Relaxed structures from a DFT study of an N vacancy near the interface of Si2N2O on Si(001)

They can include metastable forms and reference structures, such as a clean host or a free molecule. Learned potentials proposed many of the starting structures, and made any amorphous part.

A periodic cell (H16N99O50Si322, net moment 1 μB), relaxed in HSE06:
487
Lattice="11.5491 11.5491 0 -11.5491 11.5491 0 -0.0578 0.2343 28.0609" pbc="T T T"
O -4.195 7.503 0.094
O 7.332 7.508 0.093
N -0.206 11.766 0.143
N 11.322 11.764 0.167
N -8.046 14.858 0.362
N 3.511 14.863 0.363
Si -2.042 3.912 0.734
Si -4.995 11.482 0.675
Si 6.539 11.5 0.681
Si -2.031 15.444 0.735
Si 5.866 7.652 0.849
Si -5.654 7.635 0.864
Si 1.366 7.765 0.896
Si -10.177 11.869 0.897
Si 1.388 11.874 0.883
Si -6.456 15.227 0.947
Si 5.102 15.238 0.941
Si 1.364 19.309 0.916
Si -1.07 7.804 1.012
Si -1.826 11.64 0.967
Si 9.697 11.645 0.98
Si -1.074 19.352 1.014
Si 2.081 4.009 1.136
Si 2.09 15.559 1.14
Si 1.898 9.803 2.04
Si -1.923 5.868 2.098
Si -5.582 9.646 2.105
Si 5.956 9.654 2.102
Si -9.657 9.801 2.05
Si -5.733 13.345 2.126
Si 5.819 13.359 2.13
Si -1.925 17.41 2.092
Si 5.573 5.718 2.176
Si 5.589 17.261 2.192
Si -2.018 2.058 2.255
Si -1.782 9.679 2.258
Si -2.008 13.595 2.255
Si -1.794 21.226 2.26
Si 1.672 2.077 2.412
Si 1.922 5.976 2.355
Si 1.678 13.626 2.408
Si 1.923 17.521 2.368
Si -7.651 9.759 3.382
Si 3.895 9.76 3.382
Si -3.915 17.365 3.442
Si -3.905 5.814 3.456
Si -7.746 13.457 3.491
Si 3.806 13.464 3.492
Si -0.068 5.775 3.601
Si -3.757 9.62 3.573
Si 7.781 9.619 3.572
Si 0.099 9.746 3.622
Si -3.914 13.535 3.594
Si 7.632 13.542 3.602
Si -0.073 17.321 3.603
Si 0.089 21.296 3.625
Si -0.187 2.04 3.746
Si 3.822 5.931 3.687
Si -0.179 13.587 3.747
Si 3.827 17.481 3.693
Si -3.876 3.94 4.906
Si 3.831 3.88 4.865
Si -3.865 7.707 4.917
Si -0.013 7.764 4.92
Si -7.686 7.899 4.92
Si 3.861 7.897 4.917
Si -7.725 11.591 4.894
Si -3.848 11.581 4.915
Si 3.827 11.595 4.892
Si 7.698 11.582 4.915
Si 3.832 15.432 4.871
Si -3.879 15.488 4.894
Si -3.871 19.252 4.912
Si -0.018 19.312 4.921
Si -0.038 0.075 5.018
Si -0.032 11.623 5.017
Si -0.07 3.946 5.051
Si -0.07 15.493 5.052
Si -5.807 15.486 6.247
Si -2.004 3.938 6.341
Si 1.929 3.893 6.272
Si -5.782 7.805 6.301
Si -1.944 7.75 6.299
Si 1.922 7.785 6.277
Si 5.765 7.802 6.299
Si -9.628 11.62 6.303
Si -5.792 11.611 6.257
Si -1.968 11.597 6.336
Si 1.926 11.623 6.302
Si 5.756 11.612 6.259
Si 9.576 11.597 6.338
Si 1.928 15.447 6.276
Si -2.008 15.488 6.335
Si 5.742 15.488 6.253
Si -1.95 19.299 6.297
Si 1.92 19.337 6.277
Si 1.935 5.825 7.616
Si 5.732 5.842 7.637
Si -5.791 13.56 7.61
Si 5.76 13.561 7.613
Si 1.933 17.38 7.619
Si 5.733 17.393 7.64
Si 1.918 1.998 7.657
Si -1.964 5.843 7.693
Si -5.79 9.726 7.665
Si -1.972 9.678 7.685
Si 1.899 9.7 7.659
Si 5.76 9.725 7.664
Si 9.571 9.677 7.685
Si -1.969 13.547 7.665
Si 1.922 13.55 7.656
Si 9.579 13.546 7.67
Si -1.967 17.392 7.69
Si 1.891 21.249 7.662
Si -0.024 2.002 9.002
Si -3.901 5.836 9.03
Si 0.005 5.798 8.987
Si 3.82 5.819 9.014
Si -7.724 9.72 9.019
Si -0.02 9.695 9.02
Si 3.829 9.718 9.021
Si -7.705 13.575 8.994
Si -3.893 13.558 9.011
Si -0.021 13.556 8.997
Si 3.847 13.576 8.996
Si 7.655 13.558 9.017
Si -3.903 17.385 9.028
Si 0.001 17.358 8.989
Si 3.82 17.371 9.016
Si -0.029 21.244 9.024
Si -3.892 9.724 9.052
Si 7.654 9.724 9.056
Si 0.004 7.725 10.318
Si 3.823 7.757 10.332
Si -0.013 19.282 10.332
Si 3.818 19.31 10.331
Si -0.029 0.096 10.371
Si -0.016 3.897 10.408
Si -3.906 7.769 10.358
Si 7.639 7.768 10.36
Si -0.018 11.647 10.363
Si -7.718 11.679 10.366
Si -3.89 11.67 10.405
Si 3.838 11.678 10.367
Si 7.656 11.67 10.412
Si -7.738 15.456 10.418
Si -3.891 15.453 10.411
Si -0.011 15.454 10.4
Si 3.816 15.457 10.419
Si 7.66 15.454 10.417
Si -1.933 7.736 11.631
Si -5.833 7.733 11.701
Si 5.717 7.729 11.708
Si 1.914 7.76 11.69
Si -9.644 11.717 11.721
Si -1.936 11.66 11.724
Si 1.914 11.715 11.72
Si 9.602 11.659 11.74
Si -1.954 19.293 11.655
Si 1.907 19.318 11.689
Si -1.947 3.89 11.779
Si 1.888 3.899 11.817
Si -5.824 11.682 11.767
Si 5.726 11.682 11.778
Si -5.819 15.434 11.787
Si 5.733 15.435 11.794
Si -1.943 15.45 11.765
Si 1.891 15.453 11.812
Si -1.921 9.662 12.944
Si 1.904 9.742 12.949
Si -9.656 9.749 12.954
Si -5.858 9.683 12.981
Si 5.69 9.678 12.989
Si -1.955 21.219 12.98
Si -1.969 5.871 13.054
Si 1.919 5.874 13.113
Si -5.805 17.368 13.111
Si -1.986 17.417 13.065
Si 1.912 17.43 13.104
Si 5.743 17.375 13.107
Si -1.895 13.536 13.175
Si 9.634 13.526 13.204
Si -5.834 13.563 13.248
Si -9.672 13.545 13.263
Si 1.889 13.548 13.257
Si 5.722 13.565 13.262
Si -3.883 9.554 14.193
Si 7.632 9.562 14.25
Si -7.782 9.703 14.329
Si 3.769 9.687 14.335
Si 0.003 9.836 14.277
Si -0.013 21.383 14.284
Si -0.054 5.999 14.391
Si -0.061 17.545 14.384
Si -3.87 5.8 14.451
Si 3.852 5.797 14.502
Si -3.822 13.5 14.518
Si -3.885 17.336 14.476
Si 3.841 17.366 14.491
Si 7.712 13.484 14.571
Si -0.043 2.04 14.7
Si -7.766 13.531 14.698
Si 3.789 13.543 14.703
Si -0.031 13.591 14.683
Si -3.895 11.379 15.578
Si -3.948 7.767 15.722
Si 3.786 7.794 15.721
Si -0.012 8.01 15.664
Si 7.58 11.362 15.681
Si 3.778 19.362 15.712
Si -0.023 19.549 15.663
Si 7.585 7.753 15.758
Si 0.002 15.739 15.837
Si -3.732 3.93 15.893
Si 0.002 4.196 15.852
Si -7.764 11.441 15.901
Si 3.772 11.438 15.89
Si -0.107 11.503 15.944
Si -3.739 15.444 15.902
Si -0.136 23.041 15.955
Si 3.809 3.995 16.072
Si 3.794 15.574 16.062
Si -1.99 8.244 16.89
Si -5.707 10.699 16.879
Si -1.991 19.755 16.915
Si -5.893 8.202 17.047
Si 5.745 10.666 17.002
Si 1.868 7.871 17.075
Si 5.636 8.155 17.105
Si -2.183 11.143 17.145
Si 1.855 19.415 17.074
Si 9.333 11.095 17.189
Si -5.66 15.204 17.226
Si 5.881 15.295 17.196
Si -1.813 4.453 17.319
Si 1.812 4.638 17.318
Si -9.732 11.095 17.256
Si 1.839 11.125 17.259
Si -1.81 15.961 17.305
Si 1.794 16.192 17.317
N 1.719 6.301 18.014
N 1.964 9.457 17.97
N -2.423 9.616 18.028
O 9.223 12.52 18.027
O -2.274 12.568 17.992
N 1.699 17.852 18.014
N 1.906 20.988 17.977
N 9.113 9.56 18.069
N 6.061 13.824 18.201
H -1.519 3.37 18.278
N -5.468 13.731 18.256
H -1.487 14.886 18.263
O -6.215 7.32 18.431
O 1.509 3.492 18.473
Si -1.739 6.63 18.458
O 5.327 7.245 18.475
O 1.475 15.063 18.481
Si -1.744 18.11 18.458
N -9.612 12.193 18.602
N 2.011 12.259 18.577
N -5.268 16.217 18.627
N 6.297 16.303 18.601
Si -5.386 12.038 18.72
Si 5.875 12.156 18.761
N -3.239 7.192 19.106
N -3.249 18.661 19.1
Si 1.719 2.192 19.409
Si 1.736 13.779 19.434
Si 5.506 17.578 19.42
Si 5.505 5.944 19.456
Si 8.353 8.795 19.498
Si -3.201 8.889 19.467
Si 3.539 12.046 19.539
Si -2.702 13.02 19.478
Si 8.723 12.983 19.48
Si -4.925 14.792 19.509
Si 6.62 14.861 19.466
N -0.454 7.148 19.586
N -6.678 11.207 19.597
N -0.496 18.593 19.63
Si 1.162 6.578 19.664
Si 1.847 9.482 19.684
Si -8.224 11.882 19.704
Si 1.143 18.103 19.669
Si 1.68 20.994 19.684
H -3.606 6.71 19.92
O -4.69 9.405 19.94
N -4.048 12.036 19.872
N 7.299 12.069 19.861
N 8.206 14.569 19.943
H -3.612 18.17 19.91
N 4.106 5.121 20.044
O 6.892 9.301 20.015
N -8.192 13.586 19.968
N 3.366 13.704 19.98
N -3.317 14.572 19.964
N 4.109 16.754 20.01
O 0.293 9.731 20.133
O 0.11 21.19 20.055
N 2.208 7.898 20.324
N 2.14 19.452 20.336
O -1.417 12.741 20.422
O 10 12.678 20.445
N 2.853 10.679 20.519
N -9.001 10.615 20.605
Si -0.603 8.479 20.695
Si -6.009 10.017 20.746
Si -7.45 14.943 20.675
Si 4.124 15.048 20.659
Si -0.658 19.925 20.736
N 1.322 5.32 20.772
O -5.253 6.494 20.82
Si 5.521 9.795 20.802
O -5.858 14.639 20.844
O 5.708 14.724 20.818
N 1.348 16.877 20.788
N 0.746 2.476 20.894
N -2.225 8.883 20.897
N 0.81 14.066 20.939
O -5.221 17.927 20.851
N -2.271 20.312 20.959
Si 2.972 5.446 21.27
Si 2.994 17.069 21.258
N -6.792 8.599 21.436
Si -0.764 2.027 21.552
N 4.774 8.415 21.551
Si -4.05 11.895 21.589
Si 7.381 11.862 21.563
Si -0.701 13.631 21.578
Si -3.119 14.814 21.678
Si 8.382 14.784 21.665
O -1.555 3.453 21.778
Si 1.288 3.884 21.761
Si 3.101 8.061 21.838
O -1.511 15.05 21.783
Si 1.357 15.468 21.795
Si 3.103 19.697 21.809
N 3.004 3.84 21.869
N 5.89 11.114 21.922
N 3.074 15.478 21.893
N -5.514 11.142 21.987
H -3.885 4.413 22.131
Si -5.613 7.458 22.103
H -3.865 15.98 22.126
Si 5.959 7.309 22.161
O -0.006 8.141 22.167
Si 2.496 10.809 22.198
O 0.006 19.699 22.201
Si -9.119 10.779 22.277
N 8.585 10.94 22.326
N -2.832 10.99 22.335
Si -2.817 9.309 22.446
Si 8.679 9.258 22.476
N -3.504 13.323 22.486
N 7.971 13.285 22.46
N 3.067 18.161 22.536
N 3.021 6.529 22.569
N -4.323 8.464 22.711
O 1.124 11.495 22.676
O -7.932 11.728 22.728
N 7.197 8.388 22.765
O -10.479 11.415 22.811
N 2.554 9.266 22.894
O 3.578 11.684 22.949
N -8.944 9.265 22.99
N -0.843 1.363 23.167
Si -6.41 11.867 23.223
N -0.785 12.962 23.187
Si 5.13 11.851 23.256
N 0.768 4.224 23.424
Si 9.079 12.232 23.369
Si -2.399 12.271 23.398
N -6.394 13.576 23.397
N 5.164 13.567 23.37
H 6.041 14.065 23.392
N 0.81 15.836 23.439
N 5.389 6.272 23.493
N -6.154 6.4 23.467
H -5.525 14.087 23.454
H -4.661 8.768 23.623
Si -0.438 8.048 23.721
H 6.825 8.71 23.657
Si 0.836 12.624 23.824
Si -0.444 19.625 23.756
Si 0.771 1.059 23.863
O -3.599 6.051 23.875
N -1.778 9.134 23.883
N 2.192 13.702 23.937
O -3.605 17.552 23.907
N -1.797 20.701 23.896
Si 3.769 5.919 24.019
N -1.023 6.487 23.952
N -9.385 13.642 23.962
Si 3.785 17.532 23.997
N -1.027 18.059 23.982
Si -7.709 14.114 24.309
Si 3.866 14.153 24.282
N 3.462 4.271 24.448
Si -0.24 5.086 24.424
N 3.503 15.87 24.448
Si -0.226 16.66 24.439
Si -5.017 5.979 24.622
Si 2.178 9.35 24.562
Si 2.201 20.909 24.644
Si 1.857 3.646 24.664
Si 1.892 15.242 24.671
Si -5.022 17.452 24.658
Si -2.342 5.933 24.84
N 0.905 8.177 24.799
N -6.132 11.342 24.816
N 5.503 11.352 24.837
H -9.766 10.702 24.93
H 1.708 10.67 24.851
N -3.002 11.567 24.897
N 8.527 11.575 24.901
Si -2.339 17.477 24.862
N 0.886 19.768 24.853
N -1.678 4.349 25.036
N -1.656 15.9 25.044
H -6.32 10.396 25.115
H 5.276 10.418 25.147
Si -2.313 10.034 25.254
Si 9.198 10.038 25.268
O -4.996 15.966 25.277
O 6.551 16.042 25.262
N 3.229 6.76 25.428
O -11.032 12.228 25.42
O 0.569 12.241 25.389
N 3.218 18.345 25.417
O -8.099 9.306 25.749
O 3.435 9.292 25.66
O -5.105 7.139 25.768
O 6.426 7.077 25.786
N 0.697 5.505 25.856
Si 1.528 6.966 25.859
N 4.122 13.611 25.949
N 0.695 17.076 25.879
Si 1.523 18.536 25.88
N -7.433 13.59 25.974
O -3.435 9.185 26.083
O 8.064 9.168 26.061
Si -6.129 12.502 26.075
Si 5.434 12.537 26.072
N 6.872 13.52 26.148
N -4.679 13.472 26.162
N 1.618 3.207 26.338
O -2.637 6.677 26.253
O -1.111 10.48 26.262
N -1.739 13.276 26.319
N 9.79 13.289 26.342
N 1.638 14.781 26.334
O -2.648 18.221 26.273
O -1.172 22.029 26.304
Si -3.274 12.511 26.37
Si 8.257 12.533 26.368
Si -1.786 3.432 26.465
Si -0.548 12.017 26.51
Si 10.958 12.013 26.543
Si -1.768 14.967 26.462
Si -3.838 7.716 26.601
Si 3.539 7.97 26.623
Si -4.656 15.127 26.641
Si 6.886 15.181 26.619
Si -3.864 19.249 26.601
Si 3.549 19.503 26.659
Si -8.617 13.96 27.149
Si 2.948 13.974 27.137
Si 0.804 4.403 27.252
Si 0.812 15.961 27.259
N -3.17 3.885 27.387
N 1.979 7.692 27.37
N -3.158 15.398 27.389
N 1.99 19.223 27.4
O -6.092 11.641 27.467
O 5.442 11.692 27.473
O -5.739 15.74 27.626
O 5.796 15.772 27.61
N -0.755 3.99 27.706
O -6.837 8.025 27.741
O 4.698 8.081 27.711
H -1.542 8.176 27.665
N -0.744 15.524 27.709
H -1.541 19.725 27.665
O -9.152 12.544 27.797
O 2.411 12.557 27.784
N -3.392 11.824 28.005
N 8.135 11.838 28.005

A periodic cell (H16N99O50Si322, charge -1), relaxed in HSE06:
487
Lattice="11.5491 11.5491 0 -11.5491 11.5491 0 -0.0578 0.2343 28.0609" pbc="T T T"
O -4.202 7.517 0.095
O 7.317 7.503 0.071
N -0.212 11.791 0.147
N 11.32 11.744 0.17
N -8.044 14.836 0.368
N 3.498 14.883 0.388
Si -4.993 11.493 0.666
Si 6.535 11.522 0.734
Si -2.045 15.466 0.718
Si -2.042 3.924 0.756
Si 5.864 7.649 0.846
Si -5.661 7.645 0.865
Si 1.347 7.734 0.92
Si -10.18 11.848 0.904
Si 1.381 11.881 0.889
Si -6.452 15.228 0.93
Si 1.348 19.308 0.916
Si -1.082 7.804 1.024
Si 9.694 11.646 0.988
Si -1.831 11.656 0.964
Si 5.089 15.25 0.971
Si -1.087 19.356 1.013
Si 2.086 3.994 1.14
Si 2.068 15.574 1.15
Si 1.893 9.795 2.03
Si -1.93 5.873 2.117
Si 5.953 9.648 2.109
Si -5.585 9.656 2.1
Si -9.663 9.791 2.059
Si -5.728 13.352 2.118
Si -1.934 17.417 2.095
Si 5.573 5.715 2.172
Si 5.82 13.378 2.167
Si -2.011 13.612 2.244
Si 5.582 17.276 2.205
Si -2.016 2.061 2.263
Si -1.787 9.69 2.254
Si -1.799 21.228 2.267
Si 1.67 2.065 2.413
Si 1.913 5.954 2.375
Si 1.671 13.632 2.416
Si 1.912 17.53 2.377
Si -7.652 9.76 3.382
Si 3.89 9.757 3.381
Si -3.92 17.367 3.445
Si -3.912 5.82 3.468
Si -7.742 13.459 3.485
Si 3.799 13.472 3.505
Si -0.075 5.769 3.618
Si -3.76 9.626 3.569
Si 7.778 9.618 3.578
Si 0.097 9.747 3.616
Si -3.913 13.543 3.589
Si 7.641 13.553 3.621
Si -0.082 17.325 3.609
Si 0.084 21.291 3.631
Si 3.823 5.927 3.689
Si -0.188 13.592 3.747
Si 3.818 17.489 3.701
Si -0.185 2.038 3.752
Si -3.871 3.949 4.92
Si -3.866 7.715 4.919
Si -0.013 7.767 4.921
Si -7.689 7.906 4.925
Si 3.86 7.895 4.916
Si -7.724 11.594 4.89
Si -3.847 11.588 4.909
Si 3.824 11.593 4.891
Si 7.698 11.583 4.918
Si -7.716 15.427 4.865
Si 3.828 15.439 4.878
Si -3.88 15.491 4.895
Si -3.873 19.253 4.917
Si -0.023 19.311 4.928
Si -0.04 0.074 5.022
Si -0.034 11.624 5.013
Si -0.072 3.941 5.063
Si -0.074 15.496 5.056
Si -5.807 15.488 6.246
Si 1.932 3.894 6.274
Si -5.781 7.808 6.301
Si -1.944 7.754 6.299
Si 1.923 7.786 6.278
Si 5.763 7.803 6.3
Si -9.627 11.623 6.3
Si -5.791 11.615 6.25
Si -1.969 11.597 6.332
Si 1.926 11.624 6.299
Si 5.756 11.611 6.257
Si 9.575 11.597 6.341
Si -2.012 15.492 6.339
Si 1.925 15.451 6.28
Si 5.741 15.488 6.254
Si -1.953 19.299 6.303
Si 1.918 19.34 6.281
Si -2.002 3.94 6.355
Si 1.938 5.826 7.617
Si 5.733 5.843 7.638
Si -5.789 13.562 7.604
Si 5.764 13.559 7.611
Si 1.932 17.384 7.622
Si 5.735 17.393 7.635
Si 1.919 1.998 7.656
Si -1.957 5.849 7.697
Si -9.658 9.705 7.663
Si -5.787 9.731 7.66
Si -1.971 9.68 7.683
Si 1.904 9.703 7.656
Si 5.761 9.725 7.664
Si 9.57 9.678 7.688
Si -1.967 13.547 7.662
Si 1.926 13.549 7.654
Si 9.577 13.544 7.676
Si -1.971 17.394 7.696
Si -0.024 2.001 9.001
Si -3.9 5.834 9.023
Si 0.011 5.803 8.992
Si 3.823 5.824 9.016
Si -7.72 9.724 9.012
Si -3.891 9.725 9.048
Si -0.015 9.699 9.011
Si 3.833 9.717 9.023
Si -7.701 13.578 8.988
Si -3.893 13.558 9.006
Si -0.017 13.553 8.991
Si 3.855 13.568 8.992
Si 7.655 13.555 9.024
Si -3.907 17.391 9.036
Si 0 17.362 8.989
Si 3.825 17.368 9.012
Si -0.031 21.251 9.024
Si 7.654 9.723 9.057
Si 0.023 7.736 10.313
Si -3.908 7.765 10.346
Si 3.828 7.759 10.337
Si -0.019 19.29 10.328
Si 3.824 19.312 10.317
Si -0.028 0.1 10.376
Si -0.016 3.894 10.406
Si 7.628 7.775 10.371
Si -0.01 11.646 10.357
Si -7.71 11.684 10.359
Si -3.886 11.672 10.399
Si 3.849 11.675 10.37
Si 7.656 11.665 10.416
Si 3.832 15.449 10.41
Si -7.735 15.457 10.412
Si -3.889 15.451 10.408
Si -0.003 15.452 10.39
Si 7.667 15.458 10.417
Si -1.927 7.738 11.599
Si -5.833 7.732 11.695
Si 5.709 7.747 11.731
Si 1.926 7.775 11.701
Si -9.633 11.723 11.713
Si -1.931 11.661 11.714
Si 1.923 11.704 11.713
Si 9.602 11.663 11.746
Si -1.959 19.3 11.654
Si 1.911 19.321 11.666
Si -1.943 3.891 11.784
Si 1.889 3.902 11.807
Si -5.819 11.685 11.762
Si 5.734 11.667 11.789
Si -5.819 15.437 11.783
Si -1.935 15.44 11.751
Si 1.907 15.436 11.791
Si 5.745 15.432 11.794
Si -9.64 9.75 12.934
Si -1.92 9.653 12.916
Si -1.941 5.89 13.033
Si -5.853 9.684 12.972
Si 5.649 9.686 13.039
Si 1.933 9.753 12.972
Si -1.982 17.407 13.043
Si -1.966 21.225 12.986
Si 1.917 5.873 13.103
Si -5.809 17.367 13.109
Si 1.927 17.422 13.057
Si 5.742 17.376 13.104
Si -1.877 13.531 13.17
Si 1.913 13.536 13.239
Si 9.627 13.527 13.219
Si -5.825 13.567 13.243
Si -9.66 13.552 13.255
Si 5.736 13.558 13.256
Si -3.873 9.566 14.175
Si -0.004 9.822 14.241
Si 7.617 9.565 14.264
Si -7.774 9.707 14.323
Si -0.036 17.507 14.329
Si 0.002 21.373 14.255
Si -3.843 5.84 14.409
Si -0.043 6.01 14.402
Si 3.749 9.801 14.437
Si 3.838 5.806 14.491
Si -3.809 13.503 14.508
Si -3.876 17.318 14.456
Si 3.824 17.378 14.475
Si 7.708 13.482 14.606
Si -0.031 2.045 14.688
Si -7.757 13.542 14.696
Si -0.002 13.546 14.668
Si 3.814 13.548 14.691
Si -3.877 11.385 15.565
Si 0.054 19.504 15.585
Si -3.92 7.788 15.709
Si 3.756 7.811 15.688
Si 0.015 8.029 15.672
Si 7.587 11.343 15.735
Si -3.93 19.273 15.739
Si 3.809 19.369 15.708
Si -3.673 3.994 15.849
Si 0.036 15.704 15.783
Si 0.018 4.196 15.854
Si -7.748 11.447 15.892
Si -0.086 11.449 15.92
Si -3.721 15.441 15.9
Si -0.096 23.038 15.919
Si 3.819 4.007 16.069
Si 3.733 11.601 16.132
Si 3.781 15.597 16.07
Si -1.884 19.627 16.83
Si -1.968 8.264 16.887
Si -5.687 10.717 16.864
Si 5.628 8.108 17.032
Si -5.857 8.232 17.034
Si 5.717 10.612 17.003
Si 1.884 7.893 17.116
Si 9.415 11.006 17.142
Si -2.158 11.152 17.124
Si 5.936 15.567 17.122
Si 1.887 19.411 17.06
Si -9.711 11.091 17.242
Si -5.649 15.216 17.225
Si -1.794 4.475 17.321
Si 1.822 4.641 17.321
Si -1.749 15.879 17.273
Si 1.76 16.183 17.332
Si 1.734 11.165 17.423
N 1.714 6.295 18.021
N 1.977 9.445 18.05
N -2.404 9.632 18.025
O -2.287 12.569 17.974
Si 4.221 13.473 17.983
N 5.873 14.014 18.026
N 1.713 17.861 18
N -2.213 20.992 17.971
N 1.914 20.987 17.965
O 9.218 12.361 18.064
H -1.431 14.772 18.189
H -1.597 3.369 18.279
N -5.465 13.74 18.252
O 5.275 7.203 18.396
O -6.154 7.385 18.441
Si -1.625 18.004 18.42
O 1.507 3.48 18.463
Si -1.725 6.658 18.461
O 1.34 15.095 18.479
N -9.599 12.187 18.589
N 1.43 12.246 18.637
N -5.281 16.222 18.634
N 6.401 16.392 18.628
Si -5.369 12.051 18.713
N -3.216 7.222 19.124
N -3.127 18.532 19.051
Si 6.252 10.633 19.246
Si 1.689 13.702 19.343
Si -3.028 20.224 19.349
Si 1.718 2.182 19.4
Si 5.469 5.957 19.432
Si -5.963 6.107 19.444
Si 6.585 14.829 19.364
Si -3.168 8.92 19.475
O 7.014 9.19 19.463
Si 8.682 12.768 19.514
Si -2.682 13.031 19.462
N 3.451 13.932 19.46
Si -4.923 14.798 19.51
N -0.448 7.171 19.591
N -6.663 11.215 19.587
N -0.442 18.589 19.62
Si 1.148 6.556 19.671
Si -8.211 11.887 19.694
Si 1.197 18.112 19.664
Si 1.697 21.002 19.676
Si 1.923 9.461 19.767
N -4.036 12.058 19.869
N 8.117 14.357 19.871
N -3.305 14.587 19.94
H -3.512 18.073 19.868
H -3.551 6.748 19.955
O -4.657 9.432 19.961
N 7.344 11.789 19.959
N -8.193 13.587 19.963
N 4.164 16.859 19.997
N 4.092 5.117 20.055
O 0.132 21.193 20.059
O 0.386 9.738 20.268
N 2.174 19.469 20.329
N 2.188 7.828 20.366
O -1.41 12.754 20.419
O 9.99 12.577 20.471
Si 4.122 15.118 20.478
N -8.988 10.625 20.602
Si -0.565 8.485 20.729
Si -5.988 10.041 20.746
O 5.673 14.7 20.715
Si -7.453 14.946 20.677
Si -0.636 19.919 20.723
N 1.293 5.278 20.763
O 6.266 6.487 20.8
N 3.019 10.447 20.759
O -5.858 14.641 20.845
N 1.401 16.889 20.781
N 0.729 2.442 20.882
O -5.194 6.551 20.855
N -2.188 8.92 20.905
N 0.89 14.042 20.941
N -2.266 20.307 20.912
Si 4.767 10.121 20.956
Si 2.941 5.437 21.272
Si 3.045 17.077 21.256
Si -0.788 1.985 21.528
N -6.772 8.627 21.451
Si -0.649 13.637 21.546
N 4.642 8.496 21.62
Si -4.036 11.929 21.586
Si 8.314 14.697 21.579
Si -3.074 14.837 21.647
O -1.627 3.391 21.692
Si 7.261 11.793 21.667
O -1.462 15.063 21.729
Si 1.277 3.847 21.755
N 3.132 15.436 21.799
Si 1.406 15.458 21.756
Si 3.122 19.711 21.806
N 2.993 3.825 21.871
Si 2.986 8.038 21.923
H -3.938 4.363 21.976
N -5.505 11.177 21.982
N 5.701 11.179 22.033
Si 5.882 7.404 22.111
Si -5.588 7.502 22.131
H -3.804 16.018 22.091
O -0.029 8.069 22.206
O 0.014 19.709 22.195
Si -9.119 10.79 22.274
N -2.822 11.023 22.339
Si 8.659 9.234 22.441
Si -2.795 9.342 22.449
Si 2.441 10.731 22.354
N 8.488 10.904 22.413
N 7.9 13.253 22.463
N -3.49 13.361 22.477
N 3.079 18.17 22.534
N 2.953 6.486 22.602
N 7.141 8.446 22.69
N -4.3 8.498 22.738
O 1.094 11.517 22.698
O -7.933 11.733 22.74
O -10.485 11.428 22.798
N 2.408 9.183 23.039
N -8.943 9.274 22.988
N -0.878 1.354 23.159
Si -6.408 11.888 23.218
N -0.778 13.009 23.181
H 5.966 14.048 23.244
O 3.486 11.521 23.27
N 0.73 4.177 23.407
H 6.668 9.001 23.402
Si 5.036 11.855 23.425
Si 9.041 12.229 23.38
Si -2.385 12.311 23.39
N -6.413 13.594 23.403
N 5.107 13.557 23.434
H -5.557 14.126 23.44
N 0.829 15.867 23.398
N 5.357 6.301 23.454
N -6.152 6.438 23.481
H -4.622 8.806 23.655
Si -0.448 19.639 23.746
Si -0.471 8.013 23.757
Si 0.833 12.673 23.83
Si 0.747 1.064 23.857
O -3.615 6.026 23.878
N -1.771 9.147 23.891
N 2.185 13.749 23.945
O -3.612 17.6 23.868
N -1.812 20.694 23.877
Si 3.754 5.915 24.023
N -1.055 6.451 23.966
N -9.413 13.648 23.974
Si 3.789 17.569 23.999
N -1.032 18.073 23.957
Si -7.742 14.116 24.31
Si 3.847 14.204 24.319
Si -0.276 5.04 24.4
N 3.491 15.912 24.435
Si -0.232 16.669 24.389
N 3.434 4.271 24.471
Si -5.026 6.003 24.638
Si -5.036 17.494 24.605
Si 2.195 20.926 24.64
Si 1.822 3.661 24.697
Si 2.054 9.317 24.691
Si 1.875 15.296 24.674
N -6.113 11.354 24.806
Si -2.35 17.498 24.829
N 0.878 19.785 24.849
Si -2.368 5.904 24.855
N 0.807 8.118 24.91
H 1.5 10.61 24.947
H -9.77 10.72 24.913
N -2.987 11.594 24.894
N 8.519 11.595 24.929
N 5.523 11.36 24.972
N -1.665 15.917 25.01
N -1.707 4.32 25.05
H -6.297 10.406 25.103
O -4.993 16.008 25.245
Si 9.18 10.04 25.253
Si -2.297 10.061 25.256
H 5.196 10.462 25.305
O 6.528 16.079 25.306
N 3.216 6.771 25.43
O -11.064 12.22 25.41
O 0.571 12.306 25.401
N 3.215 18.377 25.414
N 0.739 5.398 25.805
O 6.405 7.096 25.759
O -5.099 7.185 25.762
O -8.122 9.333 25.767
O 3.317 9.315 25.781
N 0.71 17.071 25.833
Si 1.513 6.896 25.879
Si 1.516 18.548 25.864
N -7.443 13.579 25.972
N 4.114 13.658 25.982
O -3.403 9.204 26.102
O 8.051 9.179 26.058
Si -6.123 12.515 26.062
Si 5.425 12.59 26.149
N -4.68 13.499 26.148
N 6.87 13.549 26.192
O -2.662 18.233 26.244
O -2.651 6.671 26.26
O -1.095 10.515 26.26
N -1.743 13.31 26.326
N 1.639 14.809 26.341
O -1.186 22.017 26.298
N 1.607 3.144 26.365
Si -3.274 12.539 26.362
Si 8.243 12.539 26.396
N 9.78 13.287 26.389
Si -1.779 15.003 26.441
Si -1.8 3.427 26.492
Si 10.943 11.999 26.546
Si -0.547 12.056 26.513
Si -3.83 7.738 26.605
Si -4.666 15.162 26.608
Si -3.884 19.257 26.575
Si 3.499 7.947 26.661
Si 6.88 15.21 26.652
Si 3.532 19.524 26.666
Si -8.615 13.923 27.16
Si 2.932 14 27.159
Si 0.806 4.353 27.261
Si 0.804 15.988 27.251
N -3.175 3.906 27.416
N 1.958 7.587 27.41
N -3.17 15.434 27.368
N 1.971 19.22 27.398
O -6.081 11.652 27.455
O 5.396 11.776 27.567
O -5.758 15.756 27.598
O 5.791 15.792 27.648
N -0.762 4.002 27.721
O -6.854 8.031 27.75
O 4.676 8.068 27.729
H -1.541 8.161 27.671
N -0.759 15.571 27.688
H -1.556 19.721 27.665
O -9.134 12.504 27.818
O 2.398 12.577 27.793
N -3.392 11.843 27.998
N 8.119 11.839 28.031
